First-principles data

- pristine TiN(100) after an uptake of 1.4 Cl atoms nm⁻², recoil ejection of TiCl from the surface, whole TiCl group kicked along the outward surface normal, 5 Ti–N bonds to the surface, group's Ti atom 2.35 Å below the topmost atom, 0.71 nm² cell, 0 K: r²SCAN pre-kick mean Ti-N bond length to the surface 2.15 angstrom, Ti–Cl distance inside the group before the recoil kick 2.35 angstrom, pre-recoil total Bader charge of the fragment 1.18 e, q(Ti) of the kicked atom (Bader partitioning, before recoil) 1.89 e, mean partial charge from Bader analysis on the nitrogen attached to it before momentum transfer -1.71 e